Computed values

compound, case, theory, Wiberg bond order from Au to the ligand's ring N, Wiberg bond order from Au to hydroxide, lowest Wiberg bond order from Au to water, highest Wiberg bond order from Au to water
[Au(C6H5N3)(OH)(H2O)2]²⁺(aq), "square planar, singlet, ligand bound by 1 ring N, protonated at ring N; ligand, in any protonation state: benzotriazole", ωB97M-V/SMD//B3LYP-D4 with no outer waters, 0.48, 0.62, 0.27, 0.31